Simulation summary

crystal	space group	system	functional	remark	surface energy [J/m2]
SrPd2Ge2	I4/mmm, No. 139	(100) slab, 8.7 Å film	GGA-PBE	doubtful: it includes the strain energy of another functional's geometry	0.9